First-principles data

Crystal	Functional	Shortest distance across the interface [Å]	Dipole potential step across the interface [eV]
Fm-3m TaN(100) on P63/mmc WS2(0001)	r2SCAN+rVV10	2.71	-1.24